{"compound": "In-Ga-Zn oxide (amorphous, 2:3:1 metal atomic ratio)", "system": "O atom (bonded to 1 In and 2 Ga; 2.63 Å from the defect) at interstitial H (charge -1; as a hydroxyl; nearest metals Ga at 2.3 Å, Ga at 2.3 Å, Ga at 2.7 Å, In at 2.8 Å and In at 2.9 Å)", "method": "r2SCAN meta-GGA", "remark": "not checked against measurements; a learned potential made the glass; metals trap two of the electrons, and in HSE06 such forms are almost never as stable as charge +1; without the cell's charged background, about 0.2 eV higher per unit of positive charge; with the core hole its sign may differ", "initial-state O 1s binding energy relative to the average for oxygen in the defect-free film [eV]": 0.58, "change in the atom's initial-state O 1s binding energy on introducing the defect [eV]": 0.07}
{"compound": "Si-substituted AlSb (F-43m, 3.12% Si occupancy on the Al site, 5.4×10²⁰ cm⁻³)", "system": "periodically arranged neutral impurities, cell dimensions from r2SCAN+rVV10 for the undoped crystal, no spin-orbit interaction", "method": "HSE06 on r²SCAN geometries", "remark": "not checked against measurements; the conduction band edge is ill-defined", "minority-spin energy shift of the lowest split CBM component (doped minus undoped) [eV]": -0.118, "spectral weight w of the lowest-lying sublevel of the minority-spin conduction-band edge [%]": 45, "change in energy with doping of the next-to-lowest level split from the bottom of the conduction band, for minority spin [eV]": 0.049, "minority-spin spectral weight carried by the second-lowest level arising from the splitting of the conduction band minimum (CBM) [%]": 52}
{"compound": "the aqueous equilibrium [Sn(C2H7O7P2)(H2O)3]⁺ ⇌ [Sn(C2H6O7P2)(H2O)2] + H2O + H⁺", "system": "ligand, in any protonation state: 1-hydroxyethane-1,1-diphosphonate", "method": "ωB97M-V/SMD//B3LYP-D4 with 12 explicit outer waters", "remark": "this method missed its lab check; the method's mean absolute error on like measurements is 1.6 log units", "pK_a at 25 °C": -2.7, "ΔrG⦵(25 °C) [kJ/mol]": -15.3}
{"compound": "[In(C4H4O6)(OH)(H2O)4]⁰(aq)", "system": "octahedral, singlet, ligand bound by 1 carboxyl O, protonated at alcohol O ×2; ligand, in any protonation state: L-tartrate", "method": "B3LYP-D4/C-PCM with no outer waters", "r(O–H) for the most positive H [Å]": 0.973, "zero-point energy correction [kJ/mol]": 535.3, "ligancy of In": 6}
{"compound": "bare hexagonal La2O3(0001)", "system": "band of the antisymmetric C-H stretch of CH3 bonded to N (the lower in wavenumber of 2 such; one mode per cell) at the reacting site after the step SiMe3(NMe2) → SiMe3* + NMe2*, 1.2 nm² cell", "method": "r²SCAN+rVV10", "remark": "not checked against measurements; the product may have lower forms", "IR band intensity per simulation cell (electric field along the surface normal) [km/mol]": 25}
{"compound": "bare (0001) face of low quartz (SiO2) terminated by siloxane groups", "system": "reaction WF6 → WF5* + F* (dissociative adsorption), periodic cell with a 1.44 nm² cross section", "method": "transition-state theory on rev-vdW-DF2//r²SCAN+rVV10", "remark": "r2SCAN+rVV10 missed its lab check on barriers; may be largely strain", "log10 of the reaction rate per free site (s⁻¹) from the gas phase at 1 Torr and 100 °C": -31.7, "log10 of the reaction rate per free site (s⁻¹) from the gas phase at 1 Torr and 200 °C": -24.8, "log10 of the reaction rate per free site (s⁻¹) from the gas phase at 1 Torr and 300 °C": -20.3, "log10 of the reaction rate per free site (s⁻¹) from the gas phase at 1 Torr and 400 °C": -17.1, "log10 k for the surface reaction of the adsorbed reactant (k in s⁻¹, 100 °C)": -23.1, "log10 k for the surface reaction of the adsorbed reactant (k in s⁻¹, 200 °C)": -15.8}
{"compound": "reaction 1/2 [Cu(iPr-amd)]2(g) + 7/6 AlI3(g) → Cu(s) + 7/6 AlI(g) + CH3CH(CH3)NCHCH3(g) + 2/3 CH2CCH2(g) + HCN(g) + 7/3 HI(g)", "system": "iPr-amd: N,N'-diisopropylacetamidinate", "method": "optB88-vdW//rev-vdW-DF2", "remark": "this method missed its lab check, putting depositions too far uphill", "reaction energy (electronic) [eV]": 7.26, "reaction free energy at 200 °C with each gas at 1 bar [eV]": 3.27, "reaction free energy at 300 °C with each gas at 1 bar [eV]": 2.55, "reaction free energy at 400 °C with each gas at 1 bar [eV]": 1.84}
{"compound": "dissociation of adsorbed Si3H8 into adsorbed SiH3SiHSiH3 and adsorbed H on the Si-terminated (011) surface of PtSi (b < a < c setting) precovered with 5.1 F per nm²", "system": "simulation cell of 1.58 nm² in the surface plane", "method": "harmonic transition-state theory on rev-vdW-DF2", "remark": "this method missed its lab check on clean surfaces' barriers; any barrier to entering the layer is left out", "log10(sr) at 300 °C, with sr the reactive sticking coefficient without blocking by the layer": -3.9}
{"compound": "vapor-phase conversion of MoF6 and GeH3 into MoF5 and GeH3F by an abstraction mechanism", "method": "PBE0-D3(BJ)//ωB97X-D3(BJ)", "remark": "the same calculation in ωB97M-V missed its lab check on transition metals' reaction enthalpies", "enthalpy of reaction at 298 K [kJ/mol]": -162.0}
{"compound": "a-InZnO (In:Zn = 1:2)", "system": "O atom (bonded to 4 Zn; 3.02 Å from the defect) at an O vacancy with two H 4.3 Å away (charge 0; as two H on metals; the missing O was bonded to 4 In; the metals nearest to the vacant site are In at 2.2 Å, In at 2.7 Å, In at 2.7 Å, In at 2.9 Å and Zn at 3.0 Å)", "method": "r2SCAN meta-GGA", "remark": "such values missed their lab check; a learned potential made the glass; includes a lasting rearrangement of the glass", "oxygen-17 quadrupolar coupling C_Q [MHz]": 2.66, "quadrupolar asymmetry parameter ηQ": 0.47}
{"compound": "decomposition of surface-bound SiF3CH3 to surface-bound SiF2CH3 and fluorine adatom on Pt(111)", "method": "optB88-vdW//rev-vdW-DF2", "remark": "the same calculation in rev-vdW-DF2 missed its lab check", "Ea from the adsorbed reactant [eV]": 1.26, "transition-state energy referenced to the vapour-phase reactant [eV]": 0.85}
{"compound": "In-Ga-Zn oxide (amorphous, 5:1:6 metal atomic ratio)", "system": "In atom (bonded to 5 O; 3.65 Å from the defect) at interstitial H (charge -1; as a hydroxyl; nearest metals In at 2.7 Å, Zn at 2.7 Å, Ga at 2.8 Å, Zn at 2.8 Å and Zn at 3.3 Å)", "method": "HSE06 on r²SCAN geometries", "remark": "such values missed their lab check, which had only other elements; a learned potential made the glass; it may ionize in a larger cell; metals trap two of the electrons, and in HSE06 such forms are almost never as stable as charge +1", "indium-115 quadrupolar coupling C_Q [MHz]": 299}